| Crystal | Symmetry | Functional | Remark | Energy of mixing from Ni5Sb and Ni5Sn in the Cmmm structure [meV/atom] |
|---|---|---|---|---|
| Ni10SnSb | C2/m | DFT (LDA) | doubtful: it includes the strain energy of another functional's geometry | -4.980 |